At the GGA-PBEsol level, LuScGe2O7 [C2] shows a B0 of 138 GPa.
According to PET-MAD-S 1.6 (machine-learned potential), KHgF3 (potassium mercury fluoride) [#221] has a B0 of 61 GPa.
According to GGA-PBEsol, Y4CoIrPd [P2/m] has a B0 of 92 GPa.
According to MACE-MPA-0 (machine-learned potential), the W-Co-Al compound WCo3Al2 [#123] has a B0 of 230 GPa.
At the HISS level, the Cu-Pb compound Cu7Pb [#139] (remark: doubtful: it relaxed to a cell whose proportions differ from the given one's by over 8%) shows a B0 of 106 GPa.
At the MACE-MPA-0 (machine-learned potential) level, the Fe-Co-Ga compound Fe4CoGa2 [#166] shows a B0 of 152 GPa.
According to PET-OMAD-S (machine-learned potential), Ag2C3S3 [#2] has a B0 of 33 GPa.
At the MACE-MPA-0 (machine-learned potential) level, the Pd-In-Sn compound Pd3InSn2 [#191] (at the lattice parameters of Ni3InSn2) shows a B0 of 248 GPa.